Calculated properties

Calculations on Al6As4SbP (space group C222, #21) with PET-MAD-S 1.6+D3(BJ) (machine-learned potential) yield a volume of 23.2 Å³/atom.
Calculations on Ga6PN2As3 (space group P31m) with DFT (r2SCAN) yield a volume of 18.1 Å³/atom.